Task: estimate the LDA result for V_Al (q = 0) (4-fold site) in Al4GeO8 (space group C2/m) (supercell size: 26 atoms, reference: pure elements) (remark: doubtful: it includes the strain energy of another functional's geometry).
Answer: formation energy 13.2 eV

Q: What does PBE give for V_N (q = 0) (next to 1 Al) in YGaAl2N4 (space group P3m1) (supercell size: 32 atoms, reference: pure elements)?
A: The formation energy is 3.3 eV.

Q: What does PBE give for V_Zr (q = 0) in Co2ZrSi2 (space group Fmmm) ((110) biaxial strain ε = -1% (indexed on the ordered crystal's axes), 25 atoms per cell, elemental reference states)?
A: The formation energy is 4.2 eV.

Q: What does PBE give for V_Zr (q = 0) in HfZrNbN3 (space group Imm2) (supercell size: 30 atoms, reference: pure elements)?
A: The formation energy is 2.3 eV.

Q: What does PBEsol give for V_Ge (q = 0) (site 9 of 15) in SiGe15 (space group P3m1) (Ge-rich case, periodic cell with 48 atoms) (remark: doubtful)?
A: The formation energy is 2.1 eV.

Q: What does MACE-MPA-0+D3(BJ) (machine-learned potential) give for a neutral O vacancy (site 2 of 4) in TiO2(B) (space group C2/m) (36-atom cell, O-rich)?
A: The formation energy is 5.0 eV.

Task: estimate the MACE-MPA-0 (machine-learned potential) result for V_O (q = 0) in cubic yttrium oxide (O-rich case, periodic cell with 40 atoms).
Answer: formation energy 5.7 eV

Q: What does PBEsol give for V_Ga (q = 0) (site 1 of 2) in ScGa2Al3N6 (space group Cm) (supercell size: 36 atoms, reference: pure elements)?
A: The formation energy is 7.6 eV.

Task: estimate the SCAN result for V_Ru (q = 0) in L21 NbRu2Al (supercell size: 32 atoms, reference: pure elements) (remark: doubtful: it includes the strain energy of another functional's geometry).
Answer: formation energy 3.1 eV

Q: What does r2SCAN give for a neutral F interstitial in HfZrTiGeO8 (space group I-4) (24-atom cell, from the pure elements) (remark: doubtful: it includes the strain energy of another functional's geometry)?
A: The formation energy is 1.3 eV.

Task: estimate the MACE-MPA-0 (machine-learned potential) result for Ga_i (q = 0) in InGaPAs (space group R3m) ((0001) biaxial strain ε = +1.5% (indexed on the ordered crystal's axes), 28 atoms per cell, elemental reference states).
Answer: formation energy 2.1 eV

Q: What does PBE+D3(BJ) give for a neutral Te vacancy (site 4 of 5) in Zn6SeTe5 (space group P3m1) (36-atom cell, from the pure elements) (remark: doubtful: it includes the strain energy of another functional's geometry)?
A: The formation energy is 3.0 eV.

Q: What does LDA give for V_Al (q = 0) in InAlAsSb (space group P222_1) (supercell size: 32 atoms, reference: pure elements) (remark: doubtful: it includes the strain energy of another functional's geometry)?
A: The formation energy is 3.1 eV.

Task: estimate the PBE result for a neutral Ru-on-Sb antisite in marcasite-type RuSb2 (space group Pnnm) (24-atom cell, Sb-rich) (remark: doubtful: it includes the strain energy of another functional's geometry).
Answer: formation energy 3.4 eV

Q: What does PET-OMat-S (machine-learned potential) give for V_As (q = 0) (site 1 of 3) in B2NAs (space group Pm) (supercell size: 24 atoms, reference: pure elements)?
A: The formation energy is 2.2 eV.

Q: What does PET-OMat-S (machine-learned potential) give for V_Te (q = 0) (site 4 of 4) in SnGe4SeTe4 (space group Cm) (supercell size: 30 atoms, reference: pure elements) (remark: doubtful: it includes the strain energy of another functional's geometry)?
A: The formation energy is 2.1 eV.